Calculated properties

When TaCrB (tantalum chromium boride) [Pnma, orthorhombic] is calculated with r2SCAN, the magnitude of the Cr quadrupole coupling constant is 11.5 MHz, the Cr NQR frequency ν_NQR (highest line) is 5.93 MHz, the main component V_zz of the EFG tensor at B is -0.16 ×10²¹ V/m², the asymmetry parameter of the electric field gradient at B is 0.39, the magnitude of the B quadrupole coupling constant is 0.157 MHz and the B NQR frequency ν_NQR (highest line) is 0.080 MHz. When GdCuTeS [P21/c, monoclinic] is calculated with r2SCAN, the magnitude of the S quadrupole coupling constant is 4.98 MHz and the S NQR frequency ν_NQR (highest line) is 2.63 MHz. When RbV2Br6 (rubidium vanadium bromide) [C2/m, monoclinic] is calculated with r²SCAN+U+rVV10, the magnitude of the V quadrupole coupling constant is 4.10 MHz and the V NQR frequency ν_NQR (highest line) is 0.878 MHz. We ran r2SCAN on BaMg2Ti2O7 [Imm2] and found that its magnitude of the Mg quadrupole coupling constant is 5.92 MHz, its Mg NQR frequency ν_NQR (highest line) is 1.69 MHz, its main component V_zz of the EFG tensor at Ti is -3.19 ×10²¹ V/m², its asymmetry parameter of the electric field gradient at Ti is 0.71, its magnitude of the Ti quadrupole coupling constant is 19.0 MHz and its Ti NQR frequency ν_NQR (highest line) is 3.86 MHz. We ran r²SCAN+rVV10 on the Ca-In-Bi compound Ca2InBi5 [Cmmm, orthorhombic] and found that its magnitude of the In quadrupole coupling constant is 67.6 MHz and its In NQR frequency ν_NQR (highest line) is 11.2 MHz. When the Sr-Ag-Ga compound SrAg5Ga2 [Immm, orthorhombic] is calculated with r2SCAN, the magnitude of the Ga quadrupole coupling constant is 22.7 MHz and the Ga NQR frequency ν_NQR (highest line) is 12.4 MHz. We ran r²SCAN+rVV10 on Cs2LiScAs2 (cesium lithium scandium arsenide) [Ibam, orthorhombic] and found that its magnitude of the Li quadrupole coupling constant is 0.106 MHz, its Li NQR frequency ν_NQR (highest line) is 0.055 MHz, its main component V_zz of the EFG tensor at Sc is 3.04 ×10²¹ V/m², its asymmetry parameter of the electric field gradient at Sc is 0.90, its magnitude of the Sc quadrupole coupling constant is 16.2 MHz and its Sc NQR frequency ν_NQR (highest line) is 3.16 MHz. When KTmMnTe3 (potassium thulium manganese telluride) [Cmcm, orthorhombic] is calculated with r²SCAN+rVV10, the magnitude of the Mn quadrupole coupling constant is 17.3 MHz and the Mn NQR frequency ν_NQR (highest line) is 4.98 MHz.